Calculated properties

Within HSE06, SnPd(110) surface [Pnma] (8.3 Å film) is found to have a work function Φ of 4.35 eV.
As on the Se site (next to 2 Ti and 1 Zr) in a sheet of Ti2ZrHfSe8 (1 in 32) was studied in rev-vdW-DF2, where its work function Φ equals 5.74 eV.